Computed values

compound	symmetry	system	theory	calculated largest Eg near the Fermi energy [eV]	calculated E_LUMO − E_HOMO [eV]
barium tungstate (BaWO4)	P21/m	S_{O} (site 2 of 3), 1-in-16 replacement	DD-r2SCANH	4.378	4.378